Simulation summary

We ran MACE-MPA-0 (machine-learned potential) on CaIrSn in P-62m and found that its elastic constant C44 is 42.62 GPa, its Poisson's ratio (Hill average) is 0.323, its longitudinal speed of sound in a polycrystal is 3.732 km/s, its transverse speed of sound in a polycrystal is 1.907 km/s and its elastic Debye temperature is 227.6 K. We ran PET-OMat-S (machine-learned potential) on LaZnRhGe2 in I-4m2 and found that its elastic constant C44 is 49.90 GPa, its Poisson's ratio (Hill average) is 0.306, its longitudinal speed of sound in a polycrystal is 4.437 km/s, its transverse speed of sound in a polycrystal is 2.344 km/s and its elastic Debye temperature is 291.0 K. When PtCo4Ir3 in P4mm is calculated with PET-OMat-S (machine-learned potential), the elastic constant C44 is 150.5 GPa, the Poisson's ratio (Hill average) is 0.276, the longitudinal speed of sound in a polycrystal is 4.892 km/s, the transverse speed of sound in a polycrystal is 2.722 km/s and the elastic Debye temperature is 384.9 K. When Nb3Ta4ZrN8 in P3m1 is calculated with HSE06, the elastic constant C44 is 221.3 GPa and the Poisson's ratio (Hill average) is 0.229. We ran PBEsol on Sn2Si5C in I-4 and found that its elastic constant C44 is 72.31 GPa, its highest zone-centre vibration of the computed cell is 696.1 cm⁻¹, its Poisson's ratio (Hill average) is 0.247, its longitudinal speed of sound in a polycrystal is 6.407 km/s, its transverse speed of sound in a polycrystal is 3.715 km/s and its elastic Debye temperature is 454.6 K. We ran MACE-MPA-0 (machine-learned potential) on CrHfAs in P-62m (remark: doubtful: it relaxed to a cell whose proportions differ from the given one's by over 8%) and found that its elastic constant C44 is 89.45 GPa, its highest zone-centre vibration of the computed cell is 270.4 cm⁻¹, its Poisson's ratio (Hill average) is 0.303, its longitudinal speed of sound in a polycrystal is 4.885 km/s, its transverse speed of sound in a polycrystal is 2.594 km/s and its elastic Debye temperature is 344.3 K. We ran PET-OMat-S+D3(BJ) (machine-learned potential) on tetragonal zircon VBiO4 in I4_1/amd and found that its elastic constant C44 is 33.09 GPa, its Poisson's ratio (Hill average) is 0.366, its longitudinal speed of sound in a polycrystal is 5.256 km/s, its transverse speed of sound in a polycrystal is 2.417 km/s and its elastic Debye temperature is 331.9 K. We ran MACE-MPA-0 (machine-learned potential) on PdCo4Fe5 in P4/m and found that its elastic constant C44 is 131.9 GPa, its Poisson's ratio (Hill average) is 0.310, its longitudinal speed of sound in a polycrystal is 6.055 km/s, its transverse speed of sound in a polycrystal is 3.178 km/s and its elastic Debye temperature is 460.3 K.